Calculated properties

trimethyl trithioborate (250 °C); B3LYP-D3(BJ) energies with OrbMol vibrations in transition-state theory; log10 of the selectivity ratio in favor of oxide -0.24
SiMe(C(F)(F)C(F)(F)F)2(N(C)C(C)(C)C), 100 °C; B3LYP-D3(BJ) energies with OrbMol vibrations in transition-state theory; log10 of the selectivity ratio in favor of oxide 9.94